formula  space group  case  functional  remark  result  experiment
AlFeHfRh  -  (110) film, about 9 Å thick, with In for the outermost Al  hybrid DFT (HSE06)  doubtful  work function 4.1 eV  -
CuKS  Pnma, No. 62  (001) face, 9.3 Å film  DFT (r2SCAN)  -  ionization potential 3.6 eV  -
AsPSbY₃  C2/m, No. 12  -  DFT (LDA)  doubtful: it includes the strain energy of another functional's geometry  formation energy -1.5 eV/atom  -
C₄MoTi₂W  C2/m, No. 12  -  DFT (r2SCAN)  -  shortest distance between two atoms 2.158 Å  -
MoNbW₄  Amm2, No. 38  (010) face, 4.7 Å film  DFT (r2SCAN)  -  mean distance to the nearest neighbour 2.524 Å; distance between the film's outermost nuclei 3.204 Å; shortest distance between two atoms 2.480 Å  -
Pd₁₃Si₂  P1̄, No. 2  (100) face, 9.7 Å film  r2SCAN+SOC  doubtful: it includes the strain energy of another functional's geometry  surface energy 1.7 J/m2  -
Hf5Ru4Co  P4/mmm  -  PET-OMat-S (machine-learned potential)  without LO-TO splitting  highest zone-center phonon 208 cm-1  -
Cu₃TiZn₄  P4/mmm, No. 123  Ag incorporated on the Cu sublattice (site 2 of 3), 1 in 12  hybrid DFT (HSE06)  doubtful: it includes the strain energy of another functional's geometry  substitution energy 0.2 eV  -
Fe₃Ni₄Pd  Cmmm, No. 65  -  WC  -  density of states within about 0.4 eV of the Fermi level 0.811 states/eV per atom; spin polarisation near the Fermi level -51.37 %; largest spin moment on one atom 2.823 μB  -
As₂Ga₅PSb₂  Cm, No. 8  (010) face, 8.2 Å film  PBEsol+D3(BJ)  doubtful: it includes the strain energy of another functional's geometry  surface energy 0.9 J/m2  -
C₄MoSiW₂  P3m1, No. 156  (112̄0) face, 6.2 Å film  HISS+SOC  doubtful: the cells may differ in a second way, such as a distortion that only some of them made, so their differences needn't come from the stated change  theoretical band gap 0.0 eV  -
Fe3Ge2  R-3m  -  vdW-DF-cx  -  magnetic moment 1.0 μB/atom  Fe1.5Ge (alloy, Ni2In type, P63/mmc): saturation moment per atom = 0.84 μB
AlNi₄U  F4̄3m, No. 216  neutral antisite U on the Ni sublattice, 24-atom cell, from the pure elements  AM05  doubtful: it includes the strain energy of another functional's geometry  formation energy 1.8 eV  -
MoPt₁₄V  P4/mmm, No. 123  neutral Pt monovacancy (site 1 of 5), 32-atom cell  DFT (r2SCAN)  -  density of states within about 0.4 eV of the Fermi level 1.005 states/eV per atom; spin polarisation near the Fermi level 12.27 %; largest spin moment on one atom 1.420 μB  -
MoNbSSe₃  Pmm2, No. 25  neutral Nb monovacancy (next to 6 Se), 24-atom cell  HSE06+D3(BJ)  doubtful: the cell, or its vacuum, may be too small for this result  density of states within about 0.4 eV of the Fermi level 0.275 states/eV per atom  -
Cs₃F₂H₄K₃  C2, No. 5  -  SCAN+rVV10  doubtful  electron effective mass 0.81 m_e  -
AlMg₃Sr₄  P4/mmm, No. 123  neutral Sr monovacancy (8-fold site), 32-atom cell  AM05  -  density of states within about 0.4 eV of the Fermi level 0.789 states/eV per atom  -
Br₂SeSr₂  R3̄m, No. 166  sheet, 1 layer  rVV10  -  cleavage energy 0.2 J/m2  -
Ba₃La₄N₄Se₄Sr  P1, No. 1  -  DFT (r2SCAN)  -  formation energy -1.9 eV/atom  -
Al₆Cu₃Mn  P3m1, No. 156  Ni incorporated on the Al sublattice (site 3 of 6), 1 in 24  DFT (PBEsol)  -  density of states within about 0.4 eV of the Fermi level 0.392 states/eV per atom; spin polarisation near the Fermi level -36.62 %; net spin moment of the cell 6.375 μB; largest spin moment on one atom 1.758 μB  -
AsOYZn  R3̄m, No. 166  (112̄0) face, 9.8 Å film  DFT (PBEsol)  -  surface energy 0.9 J/m2  -
SrZn3Ga9  P-1  neutral H interstitial, 26-atom cell, from the pure elements  GAM  doubtful: it includes the strain energy of another functional's geometry  formation energy 1.0 eV  -
TaTiW  P3m1, No. 156  (112̄0) face, 4.5 Å film  hybrid DFT (HSE06)  -  theoretical band gap 0.0 eV  -
C₂Hf₃MoSi₂  P3m1, No. 156  neutral Si monovacancy (next to 3 Hf and 3 Mo), 32-atom cell  r2SCAN+D3(BJ)+SOC  -  density of states within about 0.4 eV of the Fermi level 0.349 states/eV per atom  -